Formula  Space group  Theory  Theoretical least direct gap [eV]
Ba3In2O5Cl2  I4/mmm  HSE06  3.97